Ca6ZrSe8 (Fm-3m), +2.4% biaxial strain parallel to (111) by r2SCAN → volume per atom 28.1 Å³ per atom
TlSiS3 (P-31m), +1.5% biaxial strain parallel to (0001) by r2SCAN+D4 → volume per atom 23.3 Å³ per atom